First-principles data

Q: What does PET-OMat-S (machine-learned potential) give for a N atom occupying a C lattice site in ordered Hf₀.₅Ti₀.₅C in R3̄m (site fraction 1/14)?
A: The substitution energy is -2.29 eV.

Q: What does r2SCAN give for the (100) facet of BaLi₂GeS₄ in I4̄2m (d_slab = 13.4 Å)?
A: The surface energy is 0.49 J/m2.

Task: estimate the LDA result for the neutral Se self-interstitial in ordered CuSe₀.₅Te₀.₅ in Pmm2 (simulation box of 32 atoms).
Answer: density of states within about 0.4 eV of the Fermi level 0.373 states/eV per atom

Task: estimate the PET-OMat-S (machine-learned potential) result for Cd₄SSeTe₂ in R3m (remark: without LO-TO splitting).
Answer: top optical phonon 249 cm-1

Q: What does revPBE give for a 2D form of TiS₃ in P2₁/m (2L)?
A: The ionization energy is 5.37 eV.

Q: What does PBE give for the (110) facet of Ta₂VC₃ in I4/mmm (d_slab = 6.5 Å) (remark: doubtful: it includes the strain energy of another functional's geometry)?
A: The surface energy is 1.43 J/m2.

Q: What does HSE06@PBE give for the (101̄0) facet of AlN (d_slab = 5.4 Å)?
A: The computed smallest direct gap is 3.861 eV.
In experiments on bulk AlN (adamantine, P63mc), the band gap is 6.2 eV (300 K).

Task: estimate the PBEsol result for the (112̄0) facet of PbSiC₂ in R3m (d_slab = 6.8 Å).
Answer: electron affinity 3.74 eV

Task: estimate the SevenNet-l3i5+D3(BJ) (machine-learned potential) result for the (100) surface of YAl2N3 in P21/m (11.1 Å film).
Answer: surface energy 2.97 J/m2

Q: What does PBE give for a neutral monovacancy in Li in Im3̄m (simulation box of 54 atoms)?
A: The mean outward shift of the defect site's first shell of neighbours is -0.194 Å and the largest shift of a host atom is 0.194 Å.

Q: What does optB88-vdW give for the (010) facet of Ni₃P₂Cl₂ in C2/m (d_slab = 4.7 Å)?
A: The work function is 4.86 eV.

Task: estimate the LDA+U result for a sheet of tolbachite (CuCl2) in C2/m (2 layers).
Answer: largest spin moment on one atom 0.547 μB

Q: What does PBEsol give for the (112̄0) facet of Al₂B₃As₅ in R3m (d_slab = 7.2 Å)?
A: The ionization energy is 5.11 eV.

Task: estimate the rev-vdW-DF2 result for a 2D form of GeGaSbTe₄ in R3m (2L).
Answer: density of states within about 0.2 eV of the Fermi level 0.426 states/eV per atom

Task: estimate the HSE06@PBE result for a 2D form of ordered In₀.₇₅Ga₀.₂₅Se in Cm (1-layer slab) (remark: doubtful).
Answer: ionization energy 6.36 eV

Task: estimate the rSCAN result for a (10-10) film of GaAl5N6 (about 9 Å thick ({11-20} on the underlying hexagonal axes)).
Answer: computed band gap 3.30 eV

Task: estimate the HSEsol result for the (112̄0) facet of wurtzite InSb (d_slab = 9.4 Å).
Answer: ionization energy 5.22 eV
Experimentally, InSb (F-43m) has an ionisation energy of 4.77 eV (photothreshold).

Task: estimate the PBEsol result for GeC₃Si₁₂ in I4̄m2.
Answer: density of states within about 0.4 eV of the Fermi level 0.138 states/eV per atom and energy of mixing from GeSi3 and CSi3 in the P-4m2 structure 70.40 meV/atom

Q: What does r²SCAN+D3(BJ)-ATM give for MgZnAl4O8 in F-43m (remark: doubtful)?
A: The hole mass (harmonic mean over directions) is 1.131 m_e.

Q: What does PBE give for ordered GaP₀.₆As₀.₄ in I4̄m2?
A: The energy of formation is -0.39 eV/atom.

Task: estimate the PBE result for a Pt atom occupying a Co lattice site in P2-type NaCoO₂ (site fraction 1/8) (remark: doubtful: the moment doesn't fit the electron count, so bands are partly filled on this k-mesh).
Answer: net spin moment of the cell 0.693 μB and largest spin moment on one atom 0.204 μB

Task: estimate the PBE+D3 result for a 2D form of CuSnO₂ in P4mm (3L) (remark: doubtful: the k-mesh, or the interpolation on it, may be too coarse).
Answer: work function 5.02 eV

Task: estimate the r2SCAN result for Ag substituting for Li in rock-salt LiCl in Fm-3m (1 in 27).
Answer: lattice constant a 5.139 Å, mean distance from the doped site to its 6 nearest neighbours 2.688 Å and change in volume per atom 1.547 %

Task: estimate the r2SCAN result for GeCSi₁₀ in Cm.
Answer: transverse speed of sound in a polycrystal 5.194 km/s and elastic Debye temperature 645.0 K